Calculated properties

r²SCAN+rVV10 with independent particles and HSE06's gap, at long wavelengths gives rhombohedral KScO2 (R-3m, rhombohedral) a long-wave birefringence by independent particles of 0.081 and a long-wave refractive index by independent particles of 1.86.

r²SCAN gives Heusler LuPd2In (Fm-3m) a magnetic moment of 0.00 μB/atom.

a learned potential, on a structure that the potential relaxed and DFT didn't predicts that K4BaTe2 (R-3m) has a volume by a learned potential, on a structure that it relaxed and DFT didn't of 50.47 Å³ per atom, a formation energy by a learned potential, on a structure that it relaxed and DFT didn't of -0.992 eV per atom and an energy above rivals by a learned potential, on a structure that it relaxed and DFT didn't of 110 meV per atom.

r²SCAN gives tetragonal Zr3SiO8 (I-42m, tetragonal) a largest coupling of a longitudinal thickness vibration of 11.6 %, a largest longitudinal piezoelectric stress coefficient of 2.62 C/m², a largest transverse coefficient e31,f of a clamped film of 9.93 C/m², a largest harvesting figure e31,f²/ε of 161.4 GPa, a hydrostatic piezoelectric coefficient of 0.0 pC/N and a largest coupling of a shear thickness vibration of 85.3 %.